First-principles data

crystal & theory & remark & result \\
\hline
Zn$_{0.3125}$Cd$_{0.6875}$Te/Zn$_{0.75}$Cd$_{0.0625}$Mg$_{0.1875}$Te grown on Zn$_{0.75}$Cd$_{0.0625}$Mg$_{0.1875}$Te(001) & HSE06 with spin–orbit coupling & - & conduction band offset E$_{c}$(Zn$_{0.75}$Cd$_{0.0625}$Mg$_{0.1875}$Te) − E$_{c}$(Zn$_{0.3125}$Cd$_{0.6875}$Te) 0.426 eV; valence band offset E$_{v}$(Zn$_{0.3125}$Cd$_{0.6875}$Te) − E$_{v}$(Zn$_{0.75}$Cd$_{0.0625}$Mg$_{0.1875}$Te) 0.213 eV; calculated energy gap of Zn$_{0.3125}$Cd$_{0.6875}$Te 1.38 eV; calculated energy gap of Zn$_{0.75}$Cd$_{0.0625}$Mg$_{0.1875}$Te 2.02 eV \\
K (110) deposited on Ta$_{2}$C (01−12) (anti-CdI2 type) & r2SCAN+rVV10 & - & work of separation W$_{sep}$ 0.950 J/m^2; work of adhesion (capped at twice the metal surface energy) 0.265 J/m^2; contact angle 0 degrees; interface distance d$_{int}$ 2.60 Å \\
amorphous P0.8La0.2O2.3 on GaN & r2SCAN with hybrid band edges & a learned potential made the glass; this method failed a lab check: barrier for electrons & conduction band offset E$_{c}$(P$_{0.8}$La$_{0.2}$O$_{2.3}$) − E$_{c}$(GaN) 4.56 eV \\
SrHfO$_{3}$/PbTi$_{0.5}$Ge$_{0.5}$O$_{3}$ grown on KNbO$_{3}$(001) & a dielectric-dependent hybrid with spin–orbit coupling & - & valence band offset E$_{v}$(SrHfO$_{3}$) − E$_{v}$(PbTi$_{0.5}$Ge$_{0.5}$O$_{3}$) -1.49 eV; calculated energy gap of SrHfO$_{3}$ 6.32 eV; calculated energy gap of PbTi$_{0.5}$Ge$_{0.5}$O$_{3}$ 3.04 eV \\